ωB97M-V//r2SCAN+rVV10 with a CCSD(T) cluster correction run on β-Si3N4(0001), surface coverage 6.0 NH2 nm⁻² and 6.0 NH nm⁻², reaction N-H* + SiH(NMe2)3 → N-SiH(NMe2)2* + HNMe2 (first ligand exchange), surface supercell of 1.50 nm² (remark: not checked against measurements) finished: E_ads of the unreacted molecule (negative = bound) = -0.67 eV, overall reaction energy, from separated reactants to separated products = -0.57 eV, reaction energy from separated reactants to adsorbed products, before desorption = -0.96 eV, product desorption energy = 0.39 eV
ωB97M-V//r2SCAN+rVV10 with a CCSD(T) cluster correction run on Si(100) (2×1) surface with two H per dimer, one on each dimer atom, reaction Si-H* + SiH3(NiPr2) → Si-SiH3* + HNiPr2 (ligand exchange on a hydrogen-ended surface), surface supercell of 1.18 nm² (remark: not checked against measurements) finished: E_ads of the unreacted molecule (negative = bound) = -0.52 eV, overall reaction energy, from separated reactants to separated products = 0.01 eV, reaction energy from separated reactants to adsorbed products, before desorption = -0.34 eV, product desorption energy = 0.35 eV
HSE06-D3(BJ)//r2SCAN+rVV10 with a CCSD(T) cluster correction run on (001)-oriented silicon with a chemisorbed hydrogen adlayer (2×1 reconstruction), reaction SnCl2(g) + H* → SnHCl2* (insertion in a surface bond) at a surface Ge atom next to Si, simulation cell of area 2.36 nm² (remark: not checked against measurements) finished: binding energy of the reactant to the surface (negative if bound) = -0.70 eV, final-state energy referenced to the separated reactants = -0.75 eV
rev-vdW-DF2//r2SCAN+rVV10 run on α-cristobalite SiO2(101) with 4.9 single silanols per nm², etch step (*O)2SiF2 + H(g) → (*O)SiHF2 + *O• (H• breaking the Si-O back bond, from the Si side; once the site has reacted with 1 HF), 1.63 nm² cell (remark: not checked against measurements) finished: adsorption energy E_ads prior to reaction, with negative values for exothermic adsorption = -0.07 eV, energy of reaction, separated reactants to product = 1.55 eV